At the PET-OMAD-S (machine-learned potential) level, W5Sb4 (#87) (remark: without LO-TO splitting) shows a top zone-centre optical mode of 209 cm⁻¹.
According to MACE-MPA-0 (machine-learned potential), RhCoTi4 (#123) (remark: without LO-TO splitting) has a top zone-centre optical mode of 326 cm⁻¹.